When hexagonal Nb3AlB8 (P6/mmm) is calculated with r2SCAN, quasi-harmonic to first order, the r²SCAN orientation-averaged coefficient of linear thermal expansion at 300 K is 6.8 ×10⁻⁶ K⁻¹, the average linear thermal expansion coefficient from 300 to 1000 K calculated with r2SCAN is 8.69 ×10⁻⁶ K⁻¹, the r2SCAN-calculated mean Grüneisen constant at 300 K is 1.70 and the r2SCAN thermal pressure coefficient at 300 K is 4.98 MPa/K.
We ran r2SCAN, quasi-harmonic to first order on tetragonal Ba3Hf2O7 (I4/mmm) and found that its r²SCAN orientation-averaged coefficient of linear thermal expansion at 300 K is 8.0 ×10⁻⁶ K⁻¹, its average linear thermal expansion coefficient from 300 to 1000 K calculated with r2SCAN is 8.9 ×10⁻⁶ K⁻¹, its r2SCAN-calculated mean Grüneisen constant at 300 K is 1.43, its r2SCAN thermal pressure coefficient at 300 K is 3.17 MPa/K, its coefficient of thermal expansion αa in the a direction at 300 K calculated with r2SCAN is 6.7 ×10⁻⁶ K⁻¹ and its axial thermal expansivity along b at T = 300 K from r²SCAN is 6.7 ×10⁻⁶ K⁻¹.
When MgB4 (Pnma) is calculated with r2SCAN+rVV10, quasi-harmonic to first order, the r²SCAN orientation-averaged coefficient of linear thermal expansion at 300 K is 5.9 ×10⁻⁶ K⁻¹, the average linear thermal expansion coefficient from 300 to 1000 K calculated with r2SCAN is 8.5 ×10⁻⁶ K⁻¹, the r2SCAN-calculated mean Grüneisen constant at 300 K is 1.09 and the r2SCAN thermal pressure coefficient at 300 K is 2.81 MPa/K.
We ran r2SCAN, quasi-harmonic to first order on tetragonal Nd3S4 (I4/mmm) and found that its r²SCAN orientation-averaged coefficient of linear thermal expansion at 300 K is 8.7 ×10⁻⁶ K⁻¹, its average linear thermal expansion coefficient from 300 to 1000 K calculated with r2SCAN is 9.2 ×10⁻⁶ K⁻¹, its r2SCAN-calculated mean Grüneisen constant at 300 K is 1.272 and its r2SCAN thermal pressure coefficient at 300 K is 1.85 MPa/K. As measured, Nd3S4 (I-43d) has a linear thermal expansion coefficient of 14.5 10⁻⁶/K.
When orthorhombic Mg2ZnSeS2 (Cmc21) is calculated with r2SCAN, quasi-harmonic to first order, the r²SCAN orientation-averaged coefficient of linear thermal expansion at 300 K is 6.1 ×10⁻⁶ K⁻¹, the average linear thermal expansion coefficient from 300 to 1000 K calculated with r2SCAN is 7.0 ×10⁻⁶ K⁻¹, the r2SCAN-calculated mean Grüneisen constant at 300 K is 0.68 and the r2SCAN thermal pressure coefficient at 300 K is 1.11 MPa/K.
When monoclinic SiSeS (P21/c) is calculated with r2SCAN+rVV10, quasi-harmonic to first order, the r²SCAN orientation-averaged coefficient of linear thermal expansion at 300 K is 17.0 ×10⁻⁶ K⁻¹, the average linear thermal expansion coefficient from 300 to 1000 K calculated with r2SCAN is 17.5 ×10⁻⁶ K⁻¹, the r2SCAN-calculated mean Grüneisen constant at 300 K is 0.57 and the r2SCAN thermal pressure coefficient at 300 K is 0.82 MPa/K.
When orthorhombic SrZn2O3 (Immm) is calculated with r2SCAN, quasi-harmonic to first order, the r²SCAN orientation-averaged coefficient of linear thermal expansion at 300 K is 13.7 ×10⁻⁶ K⁻¹, the r2SCAN-calculated mean Grüneisen constant at 300 K is 1.84, the r2SCAN thermal pressure coefficient at 300 K is 5.27 MPa/K, the coefficient of thermal expansion αa in the a direction at 300 K calculated with r2SCAN is 17.1 ×10⁻⁶ K⁻¹, the axial thermal expansivity along b at T = 300 K from r²SCAN is 26.6 ×10⁻⁶ K⁻¹ and the c-axis CTE at 300 K (r2SCAN) is -2.5 ×10⁻⁶ K⁻¹.
When Cu3AsSe3S (Cm) is calculated with r2SCAN, quasi-harmonic to first order, the r²SCAN orientation-averaged coefficient of linear thermal expansion at 300 K is 12.1 ×10⁻⁶ K⁻¹, the average linear thermal expansion coefficient from 300 to 1000 K calculated with r2SCAN is 13.2 ×10⁻⁶ K⁻¹, the r2SCAN-calculated mean Grüneisen constant at 300 K is 1.30 and the r2SCAN thermal pressure coefficient at 300 K is 2.49 MPa/K.